Simulation summary

r2SCAN with semicore states run on amorphous phase of In-Ga-Zn-O with 1:3:6 cation stoichiometry, O atom (bonded to 1 Ga and 3 Zn at 1.92 to 2.11 Å), defect-free, quenched sample 2 (remark: such values missed their lab check; a learned potential made the glass) finished: ¹⁷O quadrupolar coupling constant C_Q = 3.44 MHz